First-principles data

Task: estimate the one-shot HSE06 on r2SCAN+rVV10 orbitals and geometries result for a free-standing (100) film of 7 cation layers cut from rock salt (Fm-3m) MgO (3×3 cell, bare, doped with 1 Sr for Mg per 79 Å² cell, dopants in the outermost cation layer) (remark: the same calculation in r2SCAN+rVV10 missed its lab check).
Answer: segregation energy from the film center, negative if favorable -2.678 eV per Sr